Computed values

isolated GaN(0001) slab of 4 cation planes built from the P6_3mc wurtzite phase, 2×2 periodicity, ion pairs adsorbed at 3 per 35 Å², OH⁻ on the positive side and H⁺ on the negative side by r2SCAN+rVV10 (remark: not checked against measurements) → polar displacement at the film centre normalised to bulk, projected on the bulk polarisation direction 111 %, magnitude of the in-plane relative cation–anion displacement in the middle of the slab 0.021 Å, mid-film polar displacement δ_z (cations relative to anions, z toward the positive face) 0.713 Å
a free-standing (011) film of 4 cation layers cut from polar orthorhombic (Pca21) Hf0.5Zr0.5O2, polar axis c, Hf and Zr in alternate planes, with 1 × (F⁻ added on the positive face and O replaced by F on the negative face) per 37 Å² cell by r2SCAN+rVV10 (remark: not checked against measurements) → polar displacement at the film centre normalised to bulk, projected on the bulk polarisation direction 93 %, magnitude of the in-plane relative cation–anion displacement in the middle of the slab 0.217 Å, mid-film polar displacement δ_z (cations relative to anions, z toward the positive face) 0.163 Å
a free-standing (100) film of 6 cation layers cut from polar orthorhombic (Pca21) ZrO2, polar axis c, with 2 × (O added as a peroxide) on each face per 26 Å² cell by r2SCAN+rVV10 (remark: not checked against measurements) → polar displacement at the film centre normalised to bulk, projected on the bulk polarisation direction 85 %, magnitude of the in-plane relative cation–anion displacement in the middle of the slab 0.247 Å, magnitude of the relative cation–anion displacement along the surface normal in the middle of the slab 0.000 Å
isolated slab with 6 metal-atom layers built from bulk ferroelectric Pca21 HfO₂ in the (100) orientation, polar axis along c, under -3% biaxial strain, clean surfaces by r2SCAN+rVV10 (remark: not checked against measurements) → polar displacement at the film centre normalised to bulk, projected on the bulk polarisation direction 88 %, magnitude of the in-plane relative cation–anion displacement in the middle of the slab 0.295 Å, magnitude of the relative cation–anion displacement along the surface normal in the middle of the slab 0.000 Å
isolated ZnO(101̄0) slab of 6 cation planes built from the P6_3mc wurtzite phase, bare slab, in-plane cell relaxed, areas from the unrelaxed cell by r2SCAN+rVV10 (remark: not checked against measurements) → polar displacement at the film centre normalised to bulk, projected on the bulk polarisation direction 102 %, magnitude of the in-plane relative cation–anion displacement in the middle of the slab 0.636 Å, magnitude of the relative cation–anion displacement along the surface normal in the middle of the slab 0.000 Å